DFT results

H_O (one H on an O site) in amorphous Ga₂O₃, q = -1, H–Ga = 1.59 Å, nearest O at 2.40 Å from H by r2SCAN (remark: a learned potential made the glass; this method's wavenumbers just missed their lab check) → harmonic ν_max of H 1764 cm-1, H Bader charge -0.45 e
interstitial H in amorphous In-Ga-Zn oxide (In:Ga:Zn = 1:4:1), charge -1, with H bonded to Ga at 1.56 Å, and 2.40 Å from the nearest O by r2SCAN (remark: a learned potential made the glass; this method's wavenumbers just missed their lab check) → harmonic ν_max of H 1887 cm-1, H Bader charge -0.41 e
O vacancy holding one H in amorphous Ga-Zn oxide (Ga:Zn = 2:1), charge: +1, H–Zn bond: 1.63 Å, H–Ga bond: 1.79 Å, nearest O to H: 2.39 Å by r2SCAN (remark: a learned potential made the glass; this method's wavenumbers just missed their lab check) → harmonic ν_max of H 1686 cm-1, H Bader charge -0.47 e
O vacancy holding one H in amorphous In-Sn oxide (In:Sn = 9:1), q = +1, H–In = 2.01 and 2.09 Å, nearest O at 2.65 Å from H by r2SCAN (remark: a learned potential made the glass; this method's wavenumbers just missed their lab check) → harmonic ν_max of H 1134 cm-1, H Bader charge -0.50 e
an O vacancy holding one H in amorphous In-Zn oxide (In:Zn = 1:5), charge +1, with H bonded to Zn at 1.70 Å, In at 1.98 Å, and 2.54 Å from the nearest O by r2SCAN (remark: a learned potential made the glass; this method's wavenumbers just missed their lab check) → harmonic ν_max of H 1481 cm-1, H Bader charge -0.46 e
interstitial H in amorphous InGaZnO4 (cooled at 270 K/ps), charge -1, with H bonded to Ga at 1.67 Å, In at 2.34 Å, and 2.46 Å from the nearest O by r2SCAN (remark: a learned potential made the glass; this method's wavenumbers just missed their lab check) → harmonic ν_max of H 1540 cm-1, H Bader charge -0.49 e
H_i defect in amorphous In-Ga-Zn oxide, cation ratio In:Ga:Zn = 2:2:1, defect charge state -1, H environment: 3 bonded In (1.79, 2.30, 2.42 Å), nearest O (2.40 Å) by r2SCAN (remark: a learned potential made the glass; this method's wavenumbers just missed their lab check) → harmonic ν_max of H 1576 cm-1, H Bader charge -0.44 e
interstitial hydrogen in amorphous indium zinc oxide (In:Zn = 1:3), defect charge state -1, H environment: 3 bonded Zn (1.55, 1.83, 2.13 Å), nearest O (2.14 Å) by r2SCAN (remark: a learned potential made the glass; this method's wavenumbers just missed their lab check) → harmonic ν_max of H 1946 cm-1, H Bader charge -0.43 e
O vacancy holding one H in amorphous In-Ga oxide (In:Ga = 3:1), defect charge state -1, H environment: 3 bonded In (1.87, 2.18, 2.19 Å), nearest O (2.37 Å) by r2SCAN (remark: a learned potential made the glass; this method's wavenumbers just missed their lab check) → harmonic ν_max of H 1333 cm-1, H Bader charge -0.50 e
an O vacancy holding one H in amorphous In-Ga-Zn oxide (In:Ga:Zn = 5:1:3), charge +1, with H bonded to In at 1.85 Å, In at 2.05 Å, and 2.83 Å from the nearest O by r2SCAN (remark: a learned potential made the glass; this method's wavenumbers just missed their lab check) → harmonic ν_max of H 1401 cm-1, H Bader charge -0.43 e
H_O (one H on an O site) in amorphous In₂O₃, q = +1, H–In = 1.78 and 2.25 Å, nearest O at 2.52 Å from H by r2SCAN (remark: a learned potential made the glass; this method's wavenumbers just missed their lab check) → harmonic ν_max of H 1534 cm-1, H Bader charge -0.37 e
O vacancy holding one H in amorphous Ga-Zn oxide (Ga:Zn = 1:1), q = -1, H–Zn = 1.63 and 1.74 Å, nearest O at 2.55 Å from H by r2SCAN (remark: a learned potential made the glass; this method's wavenumbers just missed their lab check) → harmonic ν_max of H 1666 cm-1, H Bader charge -0.45 e
O vacancy holding one H in amorphous In-Ga oxide (In:Ga = 1:1), charge: -1, H–Ga bond: 1.60 Å, H–In bond: 2.02 Å, nearest O to H: 2.36 Å by r2SCAN (remark: a learned potential made the glass; this method's wavenumbers just missed their lab check) → harmonic ν_max of H 1863 cm-1, H Bader charge -0.47 e
O vacancy holding one H in amorphous In-Si oxide (In:Si = 5:1), q = -1, H–In = 1.74 and 2.20 Å, nearest O at 2.76 Å from H by r2SCAN (remark: a learned potential made the glass; this method's wavenumbers just missed their lab check) → harmonic ν_max of H 1683 cm-1, H Bader charge -0.40 e
H_i defect in amorphous In-Ga-Zn oxide, cation ratio In:Ga:Zn = 3:1:1, charge: -1, H–Zn bond: 1.70 Å, H–In bond: 1.88 Å, nearest O to H: 2.49 Å by r2SCAN (remark: a learned potential made the glass; this method's wavenumbers just missed their lab check) → harmonic ν_max of H 1647 cm-1, H Bader charge -0.48 e
H_i defect in amorphous In-Ga-Zn oxide, cation ratio In:Ga:Zn = 4:2:3, charge: -1, H–In bond: 1.78 Å, H–Zn bond: 1.82 Å, nearest O to H: 2.38 Å by r2SCAN (remark: a learned potential made the glass; this method's wavenumbers just missed their lab check) → harmonic ν_max of H 1661 cm-1, H Bader charge -0.43 e
O vacancy holding one H in amorphous In-Zn oxide (In:Zn = 2:1), q = -1, H–In = 1.83 and 1.91 Å, nearest O at 2.88 Å from H by r2SCAN (remark: a learned potential made the glass; this method's wavenumbers just missed their lab check) → harmonic ν_max of H 1668 cm-1, H Bader charge -0.45 e
H_O (one H on an O site) in amorphous In-Ga-Zn oxide with In:Ga:Zn = 3:1:2, charge: -1, H–Zn bond: 1.67 Å, H–In bond: 1.87 Å, nearest O to H: 2.31 Å by r2SCAN (remark: a learned potential made the glass; this method's wavenumbers just missed their lab check) → harmonic ν_max of H 1652 cm-1, H Bader charge -0.44 e
H_i defect in amorphous In-Ga-Zn oxide, cation ratio In:Ga:Zn = 1:2:1, charge state -1, H–Zn bonds 1.66 and 1.68 Å, H–In bond 2.36 Å, shortest H–O distance 2.56 Å by r2SCAN (remark: a learned potential made the glass; this method's wavenumbers just missed their lab check) → harmonic ν_max of H 1704 cm-1, H Bader charge -0.46 e
O vacancy holding one H in amorphous In-Zn oxide (In:Zn = 5:1), q = +1, H–In = 1.78 and 2.29 Å, nearest O at 2.63 Å from H by r2SCAN (remark: a learned potential made the glass; this method's wavenumbers just missed their lab check) → harmonic ν_max of H 1547 cm-1, H Bader charge -0.44 e
H_O (one H on an O site) in amorphous In-Ga-Zn oxide with In:Ga:Zn = 3:2:1, charge: -1, H–Ga bond: 1.63 Å, H–Zn bond: 1.83 Å, nearest O to H: 2.59 Å by r2SCAN (remark: a learned potential made the glass; this method's wavenumbers just missed their lab check) → harmonic ν_max of H 1639 cm-1, H Bader charge -0.44 e
H_O (one H on an O site) in amorphous In-Al-Zn oxide with In:Al:Zn = 3:1:2, charge: -1, H–In bond: 1.80 Å, H–Zn bond: 1.81 Å, nearest O to H: 2.32 Å by r2SCAN (remark: a learned potential made the glass; this method's wavenumbers just missed their lab check) → harmonic ν_max of H 1677 cm-1, H Bader charge -0.46 e
H_O (one H on an O site) in amorphous In-Ga-Zn oxide with In:Ga:Zn = 2:1:2, charge: -1, H–Zn bond: 1.69 Å, H–In bond: 1.82 Å, nearest O to H: 2.58 Å by r2SCAN (remark: a learned potential made the glass; this method's wavenumbers just missed their lab check) → harmonic ν_max of H 1610 cm-1, H Bader charge -0.41 e
H_i defect in amorphous In-Ga-Zn oxide, cation ratio In:Ga:Zn = 1:1:2, charge: -1, H–Zn bond: 1.71 Å, H–In bond: 1.91 Å, nearest O to H: 2.65 Å by r2SCAN (remark: a learned potential made the glass; this method's wavenumbers just missed their lab check) → harmonic ν_max of H 1597 cm-1, H Bader charge -0.46 e